Simulation summary

Task: estimate the HSE06 ΔSCF on r²SCAN geometries result for an In atom (neighbours O at 2.16, 2.19, 2.19 and 2.29 Å; H at 1.72 Å; nearest metal Ga at 2.93 Å; 1.72 Å from the defect) at an O vacancy holding one H (charge -1; as H on metal; the missing O was bonded to 3 In; nearest metals In at 1.6 Å, In at 1.9 Å, In at 2.1 Å, Zn at 3.0 Å and Zn at 3.3 Å) in amorphous InGaZnO4 of low density (4.75 g/cm³) (remark: not checked against measurements; a learned potential made the glass; it may ionize in a larger cell; metals trap two of the electrons, and in HSE06 such forms are almost never as stable as charge +1; without the cell's charged background, about 0.2 eV higher per unit of positive charge).
Answer: core-level In 3d binding-energy shift (relative to its element's mean in the defect-free film) -0.46 eV